InGaZnO<sub>4</sub> (amorphous, quench rate = 3 K/ps), O atom (neighbours Ga at 1.81 Å (which has 4 O), Zn at 1.94 Å (5 O), Zn at 1.99 Å (3 O); 2.85 Å from the defect) at an O vacancy (charge 0; the missing O was bonded to 1 In, 1 Ga and 1 Zn; nearest metals In at 1.7 Å, Zn at 2.0 Å, Ga at 2.1 Å, Zn at 2.8 Å and Ga at 3.1 Å) by DFT-r2SCAN (remark: not checked against measurements; a learned potential made the glass; it may ionize in a larger cell; with the core hole its sign may differ) -> O 1s BE shift (initial state only) vs. mean O BE of the defect-free film -0.33 eV, O 1s BE shift (initial state only, same atom, defective minus pristine) -0.62 eV